Calculated properties

With HSE06, we obtain for orthorhombic ordered AlP0.5As0.5(100) surface (Pmn21, no. 31) (5.9 Å film) a calculated VBM–CBM gap of 1.9 eV.